Calculations on cubic caesium tin bromide in Pm-3m ((110) biaxial strain, ε = -0.5%) with GLLB-SC yield an electron effective mass m* of 0.16 m_0.

Calculations on Al2 Ga1 In3 P6 in P3m1 with PBEsol yield an electron effective mass m* of 0.13 m_0.

Calculations on Al1 Ga1 N6 Sb4 in Cm with r2SCAN yield an electron effective mass m* of 1.06 m_0.

With PBE+D3(BJ), we obtain for Ag4 Cl1 I3 in P3m1 an electron effective mass m* of 0.23 m_0.